First-principles data

* the Pd3Si-terminated Fe2P-type Pd2Si(0001) / 2.8 O atoms per nm² / Pd3Si2-terminated Fe2P-type Pd2Si(0001) junction, listed from the bottom up, close-packed rows parallel, the two leads aligned: RPBE (remark: the same calculation in r2SCAN missed its lab check; an idealized interface; the parted faces rebuild; a lower structure may exist) interface-stack work of separation, weakest plane 1.73 J/m2
* α-SnO (P4/nmm), interstitial Li, in the growth that favours it most, with chemical potentials relative to the elements of -1.95 eV for Li: r2SCAN+rVV10 with HSE06 band edges (remark: an unsure finite-size correction; a lower state may be missing; not checked against measurements) formation energy (charge +1, Fermi level at VBM) 1.83 eV, formation energy for E<sub>F</sub> in the middle of the band gap 1.96 eV
* an isolated pair of neutral Pd and Sn atoms, lowest electronic state found, spin-unrestricted: scalar-relativistic r2SCAN mean-square total spin ⟨S²⟩ at a distance of 1.4 Å 2.01, mean-square total spin ⟨S²⟩ at a distance of 1.5 Å 2.01, mean-square total spin ⟨S²⟩ at a distance of 1.6 Å 0.00, mean-square total spin ⟨S²⟩ at a distance of 1.8 Å 0.00, mean-square total spin ⟨S²⟩ at a distance of 2 Å 0.00, mean-square total spin ⟨S²⟩ at a distance of 2.2 Å 0.00
* La<sub>2</sub>O<sub>3</sub> (0001) (hexagonal, hydroxylated, 10.0 OH/nm²), reaction O-H* + ZrCp(NMe2)3 → O-Zr(C5H5)(NMe2)2* + HNMe2 (first ligand exchange), 1.20 nm² cell: ωB97M-V//r2SCAN+rVV10 (remark: r2SCAN+rVV10 missed its lab check on barriers) energy barrier measured from the adsorbed state 0.31 eV, TS energy vs. separated reactants -1.12 eV, ΔE‡_rev (adsorbed products) 0.84 eV, overall barrier height, largest energy difference between any state and a later, higher one, counting desorption 0.56 eV
* intermetallic BaRhIn<sub>2</sub> (Cmcm, orthorhombic), r2SCAN structure, axes a < c < b: LAK average Fermi velocity 6.22 ×10⁵ m/s
* beta-silicon nitride, Au substitutional on Si, charge -3, Au relaxed off the site, no free-carrier scattering, 1e20 defects/cm³, 300 K, relaxation-time approximation: PBEsol (partly with r2SCAN force constants) + T-matrix and Boltzmann transport (remark: the same calculation in r2SCAN missed its lab check on dopants that give free carriers; the defect's scattering is probably a little low; this method makes the pure crystal's conductivity far too high) phonon frequency at 50% cumulative lattice thermal conductivity 5.3 THz, cutoff phonon mean free path for 50% accumulation of κ<sub>lat</sub> 22 nm
* bare Mo(110) versus amorphous Si<sub>3</sub>N<sub>4</sub> with 4.3 NH<sub>2</sub> and 4.3 NH per nm², initial uptake of tricarbonyl(cycloheptatriene)molybdenum after the inhibitor aniline (100 Pa; a full layer wherever it stays), precursor at 10 Pa: transition-state theory on r2SCAN+rVV10 (no better than guessing on published processes) (remark: this method missed its lab check on sticking probabilities; first steps on ideal surfaces, not a film's selectivity; one patch of a glass that a learned potential made; the slab has a lower form; this approach missed its lab check on selectivity; uptake on Mo(110) is rough) log10 of the Mo(110)/Si<sub>3</sub>N<sub>4</sub> uptake rate ratio at 150 °C -8.0, log10 of the Mo(110)/Si<sub>3</sub>N<sub>4</sub> uptake rate ratio at 250 °C -7.0, log10 of the Mo(110)/Si<sub>3</sub>N<sub>4</sub> uptake rate ratio at 350 °C -6.6
* methylated amorphous SiO<sub>2</sub> as a model for SiOCH, with 2.8 Si–CH<sub>3</sub> nm⁻² and 1.4 OH nm⁻², reaction O-H* + Ru(EtCp)2 → O-Ru(EtCp)* + EtCpH (Ru(EtCp)2 = bis(ethylcyclopentadienyl)ruthenium) at a full inhibitor layer of butyltrihydroxysilane (bound by Si(nBu)(OH)3 → SiC4H11O3* + H*; 2.8 per nm²), less one molecule per cell,, 1.45 nm² cell, gas at 10 Pa: transition-state theory on r2SCAN+rVV10 (remark: not checked against measurements; one patch of a glass that a learned potential made; the slab may have a lower form; with estimated vibrations) log10(ν / s⁻¹) of the reaction out of the adsorbed state at 250 °C 13.2, log10 of the surface reaction rate constant relative to the adsorbed state, k in s⁻¹, T = 250 °C -12.0